Within r2SCAN, orthorhombic In₂Al₃P₃S₃ (space group Pmm2) is found to have a hole mass (harmonic mean over directions) of 1.094 m_e, a shear modulus (Hill average) of 26.51 GPa, a Young's modulus (Hill average) of 67.88 GPa, a Poisson's ratio (Hill average) of 0.280, a longitudinal speed of sound in a polycrystal of 5.174 km/s and a transverse speed of sound in a polycrystal of 2.858 km/s.
monoclinic W₃S₅Te (space group Cm) was studied in GFN1-xTB (tight binding) (remark: doubtful: it relaxed to a cell whose proportions differ from the given one's by over 8%), where its hole mass (harmonic mean over directions) equals 0.872 m_e.
orthorhombic CsAu₂As (space group Cmcm) was studied in N12 (remark: doubtful), where its hole mass (harmonic mean over directions) equals 0.624 m_e.
Bi3PS3 (space group P21/m) was studied in r2SCAN (remark: doubtful), where its hole mass (harmonic mean over directions) equals 0.121 m_e.
Within r2SCAN, triclinic Mg₃ZnBi₂Sb₂N₈ (space group P1) (remark: doubtful) is found to have a hole mass (harmonic mean over directions) of 0.947 m_e.
LiTlHgTe2 (space group C2/m) was studied in PBEsol, where its hole mass (harmonic mean over directions) equals 0.858 m_e.
Within PBEsol, monoclinic Mg₃ZnSi₄N₈ (space group C2) (remark: doubtful: it relaxed to a cell whose proportions differ from the given one's by over 8%) is found to have a hole mass (harmonic mean over directions) of 1.716 m_e and an energy of mixing from ZnSiN2 and MgSiN2 in the I-42d structure of -0.937 meV/atom.
Within r2SCAN, LaAuAsH (space group P3m1) is found to have a hole mass (harmonic mean over directions) of 0.176 m_e.
RbKMgH4 (space group I4mm) was studied in PBEsol (remark: doubtful), where its hole mass (harmonic mean over directions) equals 1.409 m_e.
monoclinic Zr₂TiS₃Se₃ (space group Cm) was studied in r²SCAN+rVV10+SOC, where its hole mass (harmonic mean over directions) equals 0.249 m_e.
Within LDA (VWN), monoclinic SnGeSSe (space group P2₁/m) is found to have a hole mass (harmonic mean over directions) of 0.296 m_e.
Within r2SCAN, orthorhombic MgP₂ (space group Pna2₁) is found to have a hole mass (harmonic mean over directions) of 0.850 m_e, a shear modulus (Hill average) of 25.18 GPa, a Young's modulus (Hill average) of 66.22 GPa, a Poisson's ratio (Hill average) of 0.315, a longitudinal speed of sound in a polycrystal of 6.699 km/s and a transverse speed of sound in a polycrystal of 3.481 km/s.
monoclinic Zn₂HgIn₃P₃S₃ (space group Cm) was studied in PBEsol, where its hole mass (harmonic mean over directions) equals 0.171 m_e and its energy of mixing from HgInPS and ZnInPS in the R3m structure equals -5.407 meV/atom.
Within vdW-DF, ZrNiGe half-Heusler is found to have a hole mass (harmonic mean over directions) of 0.603 m_e.
Within HISS, triclinic SnAu₂F₈ (space group P1̄) (remark: doubtful) is found to have a hole mass (harmonic mean over directions) of 4.226 m_e.
Within r2SCAN, monoclinic CsVCl₆ (space group C2/m) (remark: doubtful) is found to have a hole mass (harmonic mean over directions) of 2.144 m_e.